DFT results

Compound & System & Theory & Remark & Highest filled level relative to the polar Pca21 phase's (aligned at the anions) [eV] & Lowest empty level relative to the polar Pca21 phase's (aligned at the anions) [eV] \\
\hline
orthorhombic antipolar Hf$_{0.5}$Zr$_{0.5}$O$_{2}$ (space group No. 61, Pbca) containing aluminum on 12.5% of its cation sites and charge-balancing oxygen vacancies on 3.12% of its O sites & fully relaxed, single Hf$_{14}$Zr$_{14}$Al$_{4}$O$_{62}$ SQS & HSE06 on r2SCAN+rVV10 geometries & not checked against measurements; the polar phase is strongly distorted; a more distorted form of the stress-free polar phase is lower & 0.08 & 0.52 \\
tetragonal (P42/nmc) phase of HfO$_{2}$ doped with La on 12.5% of cation sites, with 3.12% of the O sites vacant for charge compensation & fully relaxed, single Hf$_{28}$La$_{4}$O$_{62}$ SQS & HSE06 on r2SCAN+rVV10 geometries & not checked against measurements; the tetragonal cell is distorted, and is tetragonal only on average; nearer to cubic than to tetragonal & -0.03 & -0.08 \\
monoclinic (P21/c) ZrO$_{2}$ where Y and Ge occupy 6.25% and 3.12% of the cation sites and compensating vacancies occupy 1.56% of the O sites & fully relaxed, single Zr$_{29}$Y$_{2}$GeO$_{63}$ SQS & HSE06 on r2SCAN+rVV10 geometries & not checked against measurements & -0.01 & 0.02 \\
monoclinic (P21/c) Hf$_{0.5}$Zr$_{0.5}$O$_{2}$ where Gd and Si occupy 6.25% and 3.12% of the cation sites and compensating vacancies occupy 1.56% of the O sites & fully relaxed, single Zr$_{15}$Hf$_{14}$Gd$_{2}$SiO$_{63}$ SQS & HSE06 on r2SCAN+rVV10 geometries & not checked against measurements; 4f levels left out & 0.03 & 0.22 \\
monoclinic (P21/c) HfO$_{2}$ where Gd and Ce occupy 12.5% and 6.25% of the cation sites and compensating vacancies occupy 3.12% of the O sites & fully relaxed, single Hf$_{26}$Gd$_{4}$Ce$_{2}$O$_{62}$ SQS & HSE06 on r2SCAN+rVV10 geometries & not checked against measurements; the polar phase is strongly distorted; 4f levels left out & -0.07 & 0.13 \\
tetragonal (P42/nmc) HfO$_{2}$ co-doped with Al on 6.25% and Y on 6.25% of the cation sites, with compensating vacancies on 3.12% of the O sites & fully relaxed, single Hf$_{28}$Al$_{2}$Y$_{2}$O$_{62}$ SQS & HSE06 on r2SCAN+rVV10 geometries & not checked against measurements; the polar phase is strongly distorted; the tetragonal cell is distorted, and is tetragonal only on average & -0.01 & 0.14 \\
Al/F co-doped Hf$_{0.5}$Zr$_{0.5}$O$_{2}$ (antipolar o-phase, Pbca, 3.12% Al on cation sites, 1.56% F on anion sites) & fully relaxed, single Zr$_{16}$Hf$_{15}$AlO$_{63}$F SQS & HSE06 on r2SCAN+rVV10 geometries & not checked against measurements & -0.07 & -0.23 \\
antipolar orthorhombic ZrO$_{2}$ (space group Pbca) with an anion-site N fraction of 3.12% and a compensating O-site vacancy fraction of 1.56% & unstrained Zr$_{32}$O$_{61}$N$_{2}$ supercell & HSE06 on r2SCAN+rVV10 geometries & not checked against measurements & 0.04 & -0.04 \\
non-polar orthorhombic (Pbcn) Hf0.5Zr0.5O2 with Ti on 6.25% of the cation sites & stress-free, one quasi-random Hf15Zr15Ti2O64 cell & HSE06 on r2SCAN+rVV10 geometries & not checked against measurements & -0.40 & 0.20 \\
orthorhombic antipolar Hf$_{0.5}$Zr$_{0.5}$O$_{2}$ (space group No. 61, Pbca) containing chromium on 6.25% of its cation sites and charge-balancing oxygen vacancies on 1.56% of its O sites & fully relaxed, single Hf$_{15}$Zr$_{15}$Cr$_{2}$O$_{63}$ SQS & HSE06 on r2SCAN+rVV10 geometries & not checked against measurements & 0.25 & 0.26 \\
vacancy-compensated Sc-doped ZrO$_{2}$ (monoclinic, P21/c) with 6.25% Sc on cation sites and 1.56% vacancies on O sites & fully relaxed, single Zr$_{30}$Sc$_{2}$O$_{63}$ SQS & HSE06 on r2SCAN+rVV10 geometries & not checked against measurements & 0.01 & 0.02 \\
tetragonal Hf$_{0.5}$Zr$_{0.5}$O$_{2}$:Ca,W (P42/nmc, 6.25% Ca and 6.25% W relative to all cations) & fully relaxed, single Hf$_{14}$Zr$_{14}$Ca$_{2}$W$_{2}$O$_{64}$ SQS & HSE06 on r2SCAN+rVV10 geometries & not checked against measurements; the tetragonal cell is distorted, and is tetragonal only on average & -0.09 & 0.22 \\
(Al, Nb) co-doped monoclinic Hf$_{0.5}$Zr$_{0.5}$O$_{2}$ (P21/c) with 12.5% Al and 12.5% Nb on the cation sites & fully relaxed, single Hf$_{12}$Zr$_{12}$Al$_{4}$Nb$_{4}$O$_{64}$ SQS & HSE06 on r2SCAN+rVV10 geometries & not checked against measurements & 0.02 & -0.17 \\
HfO$_{2}$, tetragonal, S.G. P42/nmc, 37.5% of cation sites occupied by Ce & fully relaxed, single Hf$_{20}$Ce$_{12}$O$_{64}$ SQS & HSE06 on r2SCAN+rVV10 geometries & not checked against measurements; the polar phase is strongly distorted; the tetragonal cell is distorted, and is tetragonal only on average & -0.06 & -0.04 \\
orthorhombic antipolar HfO$_{2}$ (space group No. 61, Pbca) containing manganese on 9.38% of its cation sites and charge-balancing oxygen vacancies on 4.69% of its O sites & fully relaxed, single Hf$_{29}$Mn$_{3}$O$_{61}$ SQS & HSE06 on r2SCAN+rVV10 geometries & not checked against measurements; the polar phase is strongly distorted & -0.15 & -0.32 \\
tetragonal (P42/nmc) Hf0.5Zr0.5O2 with Gd on 6.25% of the cation sites and compensating vacancies on 1.56% of the O sites & stress-free, one quasi-random Hf15Zr15Gd2O63 cell & HSE06 on r2SCAN+rVV10 geometries & not checked against measurements; 4f levels left out & -0.06 & 0.82 \\
vacancy-compensated Yb-doped ZrO$_{2}$ (monoclinic, P21/c) with 6.25% Yb on cation sites and 1.56% vacancies on O sites & fully relaxed, single Zr$_{30}$Yb$_{2}$O$_{63}$ SQS & HSE06 on r2SCAN+rVV10 geometries & not checked against measurements; 4f levels left out & -0.01 & 0.16 \\
Zr-doped orthorhombic Pbcn HfO$_{2}$ with 75% of cation sites doped & fully relaxed, single Zr$_{24}$Hf$_{8}$O$_{64}$ SQS & HSE06 on r2SCAN+rVV10 geometries & not checked against measurements & -0.40 & 0.24 \\
monoclinic (P21/c) Hf$_{0.5}$Zr$_{0.5}$O$_{2}$ where Al and Ce occupy 12.5% and 6.25% of the cation sites and compensating vacancies occupy 3.12% of the O sites & fully relaxed, single Hf$_{13}$Zr$_{13}$Al$_{4}$Ce$_{2}$O$_{62}$ SQS & HSE06 on r2SCAN+rVV10 geometries & not checked against measurements & -0.02 & 0.18 \\
non-polar orthorhombic (Pbcn) HfO2 with Al on 12.5% of the cation sites and Nb on 12.5% of the cation sites & stress-free, one quasi-random Hf24Al4Nb4O64 cell & HSE06 on r2SCAN+rVV10 geometries & not checked against measurements & -0.24 & -0.01 \\
co-substituted orthorhombic Hf$_{0.5}$Zr$_{0.5}$O$_{2}$ (space group Pbcn, No. 60) with 12.5% Nb occupancy of the cation sites and 6.25% N occupancy of the anion sites & fully relaxed, single Hf$_{14}$Zr$_{14}$Nb$_{4}$O$_{60}$N$_{4}$ SQS & HSE06 on r2SCAN+rVV10 geometries & not checked against measurements & -0.24 & 0.30 \\
non-polar orthorhombic (Pbcn) HfO2 with N on 3.12% of the anion sites and compensating vacancies on 1.56% of the O sites & unstrained Hf$_{32}$O$_{61}$N$_{2}$ supercell & HSE06 on r2SCAN+rVV10 geometries & not checked against measurements & 0.14 & -0.19 \\
tetragonal (P42/nmc) ZrO2 with Sc on 12.5% of the cation sites and Nb on 12.5% of the cation sites & stress-free, one quasi-random Zr24Sc4Nb4O64 cell & HSE06 on r2SCAN+rVV10 geometries & not checked against measurements & -0.19 & 0.12 \\
(Lu, Ta) co-doped monoclinic HfO$_{2}$ (P21/c) with 12.5% Lu and 12.5% Ta on the cation sites & fully relaxed, single Hf$_{24}$Lu$_{4}$Ta$_{4}$O$_{64}$ SQS & HSE06 on r2SCAN+rVV10 geometries & not checked against measurements & 0.02 & -0.20 \\